{"compound": "trigonal Ca3Ni2Cu2As4", "space_group": "P-3m1", "method": "r2SCAN meta-GGA", "interband ε2 (3 eV)": 8.8, "interband ε2 (5 eV)": 7.5}